crystal, symmetry, method, remark, total magnetic moment per atom [μB/atom]
HfNbC, Pmn21, PBEsol, -, 0.00
CoTiAs2O6, C2/c, r2SCAN+U, -, 0.00
MnCr2O8, P-3, r2SCAN+rVV10, the magnetic order is undecided, 0.27
ScAl3N4, Amm2, HSE06, -, 0.00
TiNi2Rh, P4/mmm, r2SCAN, -, 0.18
CdAlAsSe, R3m, r2SCAN+rVV10, -, 0.00
ScAlB3, Cmcm, r2SCAN, -, 0.00
GaZr8Ge7O32, I-4, HSE06, the magnetic order is undecided, 0.02
Sr2Mg17, R-3m, r2SCAN+rVV10, -, 0.00
RuO2, P42/mnm, PBEsol, -, 0.00
Ca7Ru16SiO48, Cm, r2SCAN, -, 0.00
Bi2MgSnO6, P21/c, r2SCAN, -, 0.00
Rb7KNa4Ce4F24, P1, r2SCAN+U, the magnetic order is undecided, 0.10
VW17Se36, P-6m2, HSE06+D3, -, 0.01
scandium tellurate, P321, r2SCAN, -, 0.00
rubidium pentasulfide, P212121, r2SCAN+rVV10, -, 0.00